Calculated properties

Compound & Symmetry & Case & Theory & Remark & Result \\
\hline
reaction H2O2* → 2 OH* on Mo(110) precovered with 1.1 PhMe per nm² & - & slab area 1.75 × 10⁻¹⁴ cm² per cell & optB88-vdW//rev-vdW-DF2 & the same calculation in rev-vdW-DF2 missed its lab check on clean surfaces' barriers; a lower path, on which other bonds change too, may exist; no saddle, as the path falls straight to the products; a reactant or product has no intact minimum & proposed-path peak energy vs. separately adsorbed products 5.17 eV; peak energy of the proposed reaction pathway with respect to the gaseous reactant -1.04 eV \\
quartz (silica) & No. 154 & Zr atom occupying a Si lattice site next to a Ga atom occupying a Si lattice site, net spin moment: 2 μB for charge +1, 1 μB for charge 0, metastable defect configuration for charge 0 & HISS & it has rearranged away from the named sites; the same atoms are lower as another defect; one vibration describes it poorly; such values missed their lab check & 1D effective phonon energy ħΩ, charge +1, +1/0 CCD 32 meV; mean number of phonons emitted (Huang–Rhys factor) on relaxing in charge state 0 from the charge +1 geometry 75; 1D effective phonon energy ħΩ, charge 0, +1/0 CCD 33 meV \\
m-zirconium dioxide & - & O self-interstitial next to a Si atom occupying a Zr lattice site, charge +1, at a 3-fold site of O, C1 symmetry, atom: the defect's O, with 1 O, 1 Si and 1 Zr as neighbours & DFT-r2SCAN & - & Einstein wavenumber ν̃_E in the stiffest direction with the remaining atoms held fixed 781 cm^-1; ν̃_E (intermediate-stiffness axis, all other atoms fixed) 497 cm^-1; single-atom vibrational frequency in the softest direction with all other atoms frozen 268 cm^-1 \\
amorphous In-Ga-Zn oxide (In:Ga:Zn = 1:4:1) & - & Ga atom (bonded to 5 O; 3.82 Å from the defect) at an O vacancy holding one H (charge +1; as H on metal; the missing O was bonded to 1 In and 3 Ga; nearest metals Ga at 1.9 Å, Ga at 2.1 Å, Ga at 2.5 Å, In at 2.5 Å and Ga at 3.2 Å) & LAK on r²SCAN geometries & such values missed their lab check; a learned potential made the glass & C_Q(⁷¹Ga) 28.4 MHz \\